compound & space group & system & functional & lowest q = 0 optical phonon frequency ν$_{opt}$ (minus sign if imaginary) [cm-1] \\
\hline
Pb$_5$GeSe$_6$ & C2/m & - & MACE-MPA-0 (machine-learned potential) & -64.47 \\
Ca$_4$ZnIn & P4/mmm & - & PET-MAD-S 1.6 (machine-learned potential) & 48.06 \\
Sb6S3Se2Te4 & Cm & - & PET-OMat-S+D3(BJ) (machine-learned potential) & 33.47 \\
niobium arsenide (NbAs) & I4$_1$md & - & PET-MAD-S 1.6 (machine-learned potential) & 147.5 \\
Cd$_5$Se$_3$Te$_2$ & Imm2 & +1.6% equibiaxial strain in (010), other strain components zero & r²SCAN & 31.46 \\
MgIn$_2$P$_2$ & P6$_3$/mmc & - & GGA-PBEsol & 34.42 \\
VTaGe$_4$ & C2/m & at 5 gigapascals & r²SCAN & 140.2 \\
zirconium disulfide (ZrS$_2$) & R-3m & - & PET-OMAD-S+D3(BJ) (machine-learned potential) & 27.79 \\
Si$_5$C & P3m1 & (0001) in-plane biaxial strain of +1.6% & GFN1-xTB (tight binding) & 89.14 \\
Sn$_2$CGe & P6$_3$mc & (10-10) in-plane biaxial strain of -3.6% & r²SCAN & 33.74 \\
SrLaZnNbO$_6$ & P1 & at the lattice parameters of BaLaZnNbO$_6$ & HSE & 40.30 \\
GeInSbSe & P3m1 & at the lattice parameters of GeGaSbSe & SevenNet-0+D3(BJ) (machine-learned potential) & 38.80 \\
SrMgCu$_2$Cd$_2$ & P-3m1 & - & GGA-PBEsol & 63.15 \\
Ba$_4$Ge$_3$O$_{10}$ & I4/mmm & uniaxial strain ε = -0.75% along [110] & HSE & 66.09 \\
scheelite-type calcium molybdate & - & ε = +3% along [110], all other strain components zero & PET-OMAD-S (machine-learned potential) & 107.6 \\
TaNi2Si2 & I4/mmm & - & GGA-PBEsol & 136.3 \\